Calculated properties

When isopropoxodimethylaluminium adsorbed on a full inhibitor layer of butanethiol (bound by BuSH → C4H9S* + ½ H2; 6.1 per nm²), less one molecule per cell, on bare W(110) (1.48 nm² cell) is calculated with r2SCAN+rVV10 (remark: not checked against measurements; the reference layer relaxed to a lower form), the molecular adsorption energy (negative if bound) is -0.58 eV.
We ran r2SCAN+rVV10 on the reaction C6H6N* + H2O → aniline + OH* at a full inhibitor layer of aniline (bound by aniline → C6H6N* + H*; 4.5 per nm²) on bare C54-TiSi2(001) (1.57 nm² cell) (remark: the saddle may be that of another motion; the slab has a lower form) and found that its dTS(H–N) of the bond formed in the reaction is 1.85 Å, its O–H separation at the saddle point for the bond that breaks is 0.98 Å, its N–Ti separation at the saddle point for the bond that breaks is 2.01 Å, its lower limit on the imaginary-mode wavenumber at the TS is 77 cm-1 and its ΔE_ZPE of the transition state with respect to the isolated reactants is 0.07 eV.
We ran rev-vdW-DF2//r2SCAN+rVV10 on the reaction [C4H9S]* + CCTBA → [C4H9S]Co2(CO)5(C6H10)* + CO (CCTBA = dicobalt hexacarbonyl tert-butylacetylene) at a full inhibitor layer of butanethiol (bound by BuSH → C4H9S* + ½ H2; 5.6 per nm²), less one molecule per cell, on clean TiN(100) (1.78 nm² of surface per supercell) (remark: not checked against measurements; a structure isn't fully relaxed; from a constrained structure, not a true saddle; the reference layer relaxed to a lower form) and found that its apparent activation energy relative to the separated reactants is 4.25 eV.
When the reaction TiBr4 → TiBr3* + Br* at a full inhibitor layer of aniline (bound by aniline → C6H6N* + ½ H2; 1.9 per nm²) on clean (0001) facet of Ru (1.57 nm² of surface per supercell) is calculated with r2SCAN+rVV10 (remark: not checked against measurements; from a constrained structure, not a true saddle), the apparent activation energy relative to the separated reactants is -3.95 eV and the inhibitor-induced shift in transition-state energy (inhibited minus uninhibited surface, each at its best site) is 0.39 eV.